Calculated properties

r²SCAN with spin-orbit coupling gives As1 Hg1 In1 Se1 (space group R3m, rhombohedral) a band gap calculated with r2SCAN including spin-orbit coupling of 0.00 eV.